First-principles data

When MgZnO2 in R-3m is calculated with rigid-ion Morse (force field), the relative energy vs. C2/m ordering is -0.610 meV per atom.